First-principles data

At the PBE level, V$_{Y}$ (q = 0) in MgY$_2$Te$_4$ (P$\bar{6}$m2) (vs. pure elements, 28 atoms/cell) shows a defect formation energy of 4.60 eV. According to PBE, Ti$_{Be}$ (q = 0) in BeTiB (P$\bar{6}$m2) (vs. pure elements, 24 atoms/cell) has a defect formation energy of 3.16 eV. According to LDA, a sheet of NiPS3 (remark: doubtful) has a lattice constant a of 5.666 Å and a height between the outermost atoms of 2.867 Å. According to PBE+D3(BJ), a 2D slab of InOBr (indium oxybromide) (Pmmn) (2-layer) has a mean distance to the nearest neighbour of 2.329 Å, a height between the outermost atoms of 14.65 Å and a mean spacing of the layers of 8.703 Å. At the PBE+D3(BJ) level, a neutral C-on-Se antisite in MgPbCSe (R3m) (28-atom cell) shows a density of states within about 0.4 eV of the Fermi level of 0.338 states/eV per atom. At the PET-OMAD-S (machine-learned potential) level, Ag$_{Pd}$ in PtPdSi (F$\bar{4}$3m) (substitution level 1/8) shows a substitution energy of 1.64 eV. According to r2SCAN, SrAg$_4$Sb$_2$ (R$\bar{3}$m) has a density of states within about 0.4 eV of the Fermi level of 0.134 states/eV per atom. At the PBE+D3(BJ) level, a 2D slab of BiSb$_3$Se$_3$Te$_3$ (Cm) (1L) shows an electron affinity of 4.69 eV. At the r2SCAN level, the (110) face of β-lithium aluminide (film 11.2 angstroms in thickness) shows a work function of 4.09 eV. At the PBEsol level, the (110) face of zinc-blende boron phosphide (F$\bar{4}$3m) (film 8.0 angstroms in thickness) shows an electron affinity of 5.22 eV. According to RPBE, the (11$\bar{2}$0) face of NaMoO$_2$ (R$\bar{3}$m) (film 4.2 angstroms in thickness) has a density of states within about 0.2 eV of the Fermi level of 0.593 states/eV per atom. At the PET-OMAD-S (machine-learned potential) level, Sb$_{Ga}$ (q = 0) in ordered Ga$_{0.2}$Al$_{0.8}$Sb (Cm) (vs. pure elements, 50 atoms/cell) shows a defect formation energy of 1.07 eV. At the r2SCAN level, Hf$_2$V$_2$GeSi (P4mm) shows a density of states within about 0.4 eV of the Fermi level of 0.422 states/eV per atom. At the HSE06 level, a sheet of WMoSSe3 (Cm) (2 layers) shows a theoretical smallest direct gap of 1.845 eV. At the PBEsol level, a thin (10$\bar{1}$0)-oriented layer of ZrS (zirconium monosulfide) (t ≈ 12 Å, outermost S atoms replaced with N) shows a work function of 2.96 eV. According to r2SCAN+rVV10, V$_{Au}$ (q = 0) (next to 4 Cd and 8 Ni) in Ni$_3$Au$_2$Cd$_3$ (Pmmm) (supercell of 32 atoms) has a density of states within about 0.4 eV of the Fermi level of 0.616 states/eV per atom. According to PBE, Y$_{Zn}$ (q = 0) in YZnAsO (P4/nmm) (supercell of 32 atoms) has a mean outward shift of the defect site's first shell of neighbours of 0.127 Å and a largest shift of a host atom of 0.198 Å. According to RPBE, Pb$_2$LaPO$_6$ (Fm$\bar{3}$m) has a mean electron mass of 0.33 m_e. At the PBE level, the (110) face of PtNi$_3$ (C2/m) (film 8.8 angstroms in thickness) shows a theoretical band gap of 0.00 eV. At the PBEsol level, the (110) surface of LaVN2F2 (Imma) (5.3 Å film) shows a surface energy of 0.58 J/m2. According to PBEsol, Zn substituting for In in Sc2InAl2N5 (R3m) (1 in 4) has a lattice constant a of 3.067 Å, a lattice constant c of 37.54 Å, a mean distance from the doped site to its 6 nearest neighbours of 2.258 Å and a change in volume per atom of -1.129 %. According to PBEsol, the (10$\bar{1}$0) face of WZ aluminum arsenide (film 3.5 angstroms in thickness) has a surface energy of 0.62 J/m2. At the PBE level, Si$_{Ge}$ in ZnIn$_2$GeO$_6$ (R$\bar{3}$) (substitution level 1/4) shows a lattice constant a of 5.401 Å, a lattice constant c of 13.56 Å, a mean distance from the doped site to its 6 nearest neighbours of 1.835 Å and a change in volume per atom of -1.720 %. At the PBE level, a neutral V vacancy in V2AlC MAX phase (P63/mmc) (32-atom cell) shows a density of states within about 0.4 eV of the Fermi level of 0.562 states/eV per atom.